I-4 ZnGa2Se4(001) on P42/nmc ZrO2(001) / r²SCAN+rVV10 with HSE06 band edges / Ev(film) - Ev(substrate) 3.13 eV / Ec(film) - Ec(substrate) -0.14 eV